{"compound": "tricarbonyl(1,3-cyclohexadiene)ruthenium adsorbed on bare monoclinic WO3(001)", "system": "molecular adsorption, coverage 0.92 nm⁻²", "method": "HSE06-D3//r2SCAN+rVV10", "remark": "not checked against measurements", "ΔE_ads (negative means binding) [eV]": -0.97}
{"compound": "SiCl2F2 adsorbed on Si-terminated CoSi2(111)", "method": "optB88-vdW//rev-vdW-DF2", "remark": "the same calculation in rev-vdW-DF2 missed its lab check", "binding energy to the surface (negative if bound) [eV]": -0.42, "formation energy w.r.t. HF(g) + SiH₄(g) + HCl(g) + H₂(g) [eV]": -4.70}
{"compound": "HCHO adsorbed on Ru(0001), with a quarter layer of O in hcp hollows (2×2)", "system": "coverage 0.99 per nm², intact", "method": "vdW-DF2", "remark": "not checked against measurements", "ΔE_ads (negative means binding) [eV]": -0.55}
{"compound": "SiMe3(NEt2) adsorbed on β-Si3N4(0001) with 6.0 F and 6.0 NH per nm²", "system": "molecular adsorption, coverage 0.67 nm⁻²", "method": "rev-vdW-DF2//r2SCAN+rVV10", "remark": "not checked against measurements", "ΔE_ads (negative means binding) [eV]": -0.47}
{"compound": "CH₂CCHC(CH₂)OH on (010)-oriented ScSi with a mixed Sc/Si terminating layer (crystal axes chosen so that c < a < b)", "method": "RPBE//rev-vdW-DF2", "remark": "the same calculation in rev-vdW-DF2 missed its lab check", "binding energy to the surface (negative if bound) [eV]": -1.69, "formation energy referenced to gas-phase CH₄, H₂O and H₂ [eV]": 6.62}
{"compound": "Ti(NMe2)4 adsorbed on AlN(0001), with NH2 on three in four of the top Al atoms and NH3 on the rest", "system": "coverage 1.00 per nm², intact", "method": "RPBE-D3//r2SCAN+rVV10", "remark": "not checked against measurements; the slab has an unscreened polarization field", "ΔE_ads (negative means binding) [eV]": -0.73}
{"compound": "adsorbed HF on fluorinated bixbyite-phase In₂O₃(111) with an F density of 10.1 nm⁻²", "system": "molecular adsorption, coverage 0.56 nm⁻²", "method": "ωB97M-V//r2SCAN+rVV10", "remark": "not checked against measurements; one of several forms of this termination", "ΔE_ads (negative means binding) [eV]": -1.12}
{"compound": "SiH2Cl2 adsorbed on bare Ge(100), with buckled dimers (p(2×2))", "system": "coverage 0.78 per nm², intact", "method": "HSE06-D3//r2SCAN+rVV10", "remark": "the same calculation in r2SCAN+rVV10 missed its lab check; at best metastable, as a reacted form is lower in r2SCAN+rVV10", "ΔE_ads (negative means binding) [eV]": -0.60}
{"compound": "Al(MeCp)(CH3)2 adsorbed on Al/Sc-terminated Al3Sc(111)", "method": "RPBE//rev-vdW-DF2", "remark": "the same calculation in rev-vdW-DF2 missed its lab check; some starts fell apart, so it may be short-lived", "binding energy to the surface (negative if bound) [eV]": -0.03, "formation energy E_f with respect to solid aluminum and gaseous CH₄ and H₂ [eV]": 8.56}
{"compound": "hexafluoroacetylacetone (enol) adsorbed on bare Mo(110)", "system": "molecular adsorption, coverage 0.89 nm⁻²", "method": "rev-vdW-DF2", "remark": "the same calculation in r2SCAN+rVV10 missed its lab check", "ΔE_ads (negative means binding) [eV]": -3.16}
{"compound": "acetic acid adsorbed on amorphous Al2O3 with 7.2 OH per nm²", "system": "molecular adsorption, coverage 0.90 nm⁻²", "method": "RPBE-D3//r2SCAN+rVV10", "remark": "not checked against measurements; one small patch, and a learned potential made the glass; the surface is metastable, as it has a lower form", "ΔE_ads (negative means binding) [eV]": -1.12}
{"compound": "W(CO)6 adsorbed on hydroxylated monoclinic HfO2(-111), with 2.3 terminal OH, 2.3 bridging OH and 2.3 H2O per nm²", "system": "coverage 0.76 per nm², intact", "method": "r2SCAN+rVV10", "remark": "not checked against measurements", "ΔE_ads (negative means binding) [eV]": -0.68}
{"compound": "SiMe3(OMe) adsorbed on α-cristobalite SiO2(101) with 2.4 OSiMe3 and 2.4 OH per nm²", "system": "molecular adsorption, coverage 0.61 nm⁻²", "method": "r2SCAN+rVV10", "remark": "not checked against measurements; distant slab atoms move, so it may depend on the cell's size; one of several forms of this termination", "ΔE_ads (negative means binding) [eV]": -0.61}
{"compound": "SiH₂I₂/a-InGaZnO₄, clean amorphous surface", "system": "molecular adsorption, coverage 0.86 nm⁻²", "method": "ωB97M-V//r2SCAN+rVV10", "remark": "not checked against measurements; one small patch, and a learned potential made the glass; at best metastable, as a reacted form is lower in r2SCAN+rVV10", "ΔE_ads (negative means binding) [eV]": -1.71}
{"compound": "SiH2(NHtBu)2 adsorbed on a free monolayer of h-BN", "system": "molecular adsorption, coverage 0.74 nm⁻²", "method": "RPBE-D3//r2SCAN+rVV10", "remark": "not checked against measurements", "ΔE_ads (negative means binding) [eV]": -0.62}
{"compound": "hexafluoroacetylacetone (enol) adsorbed on Si(100)-(2×1), with one H on each dimer atom", "system": "coverage 0.85 per nm², intact", "method": "rev-vdW-DF2//r2SCAN+rVV10", "remark": "not checked against measurements; at best metastable, as a reacted form is lower in r2SCAN+rVV10", "ΔE_ads (negative means binding) [eV]": -0.34}